First-principles data

* orthorhombic Mg$_{5}$Pd$_{6}$Sn (Cmmm): r²SCAN resistivity–mean free path product along the worst axis 12.6 ×10⁻¹⁶ Ω m²
* Y2Rh3PtIn2 (P3m1): r²SCAN resistivity–mean free path product along the worst axis 21.0 ×10⁻¹⁶ Ω m²
* La4Mg5Ge6 (Cmc21): r²SCAN resistivity–mean free path product along the worst axis 338 ×10⁻¹⁶ Ω m²
* hexagonal CuGa$_{2}$PtTi$_{2}$ (P$\bar{6}$m2): r²SCAN resistivity–mean free path product along the worst axis 23.8 ×10⁻¹⁶ Ω m², spin polarisation of the current -39 %
* tetragonal Au$_{4}$InLa$_{2}$Sn$_{3}$ (P$\bar{4}$m2): r²SCAN resistivity–mean free path product along the worst axis 30.6 ×10⁻¹⁶ Ω m²
* orthorhombic Co$_{3}$Ga$_{9}$Tb$_{2}$ (Cmcm): r²SCAN resistivity–mean free path product along the worst axis 36.0 ×10⁻¹⁶ Ω m²
* Co3Pt (Pmm2): r²SCAN resistivity–mean free path product along the worst axis 13.3 ×10⁻¹⁶ Ω m², spin polarisation of the current 58 %
* YPd3In2 (P-3m1): r²SCAN resistivity–mean free path product along the worst axis 20.2 ×10⁻¹⁶ Ω m²
* monoclinic Au$_{4}$YZn (C2/m): r²SCAN resistivity–mean free path product along the worst axis 21.1 ×10⁻¹⁶ Ω m²
* monoclinic Au$_{8}$In$_{2}$Y (C2/m): r²SCAN resistivity–mean free path product along the worst axis 21.5 ×10⁻¹⁶ Ω m²
* orthorhombic B$_{2}$GaSc$_{2}$ (Cmmm): r²SCAN resistivity–mean free path product along the worst axis 25.0 ×10⁻¹⁶ Ω m²
* tetragonal Mo$_{2}$NbV$_{3}$ (P4/mmm): r²SCAN resistivity–mean free path product along the worst axis 10.4 ×10⁻¹⁶ Ω m²